When the reaction Ta(NMe2)5 → Ta(NMe2)4* + NMe2* (Ta(NMe2)5 = pentakis(dimethylamido)tantalum) at a full inhibitor layer of (dimethylamino)trimethylsilane (bound by SiMe3(NMe2) → SiC5H14N* + ½ H2; 1.9 per nm²) on clean (0001) surface of ruthenium (cell footprint 1.57 nm²) is calculated with r²SCAN+rVV10 (remark: the inhibitors move aside, over an unknown barrier), the Bader net atomic charge of the reacting Ru at the saddle point is 0.12 e, the Bader net atomic charge of the reacting Ta at the saddle point is 2.53 e and the Bader net atomic charge of the reacting N at the saddle point is -1.09 e.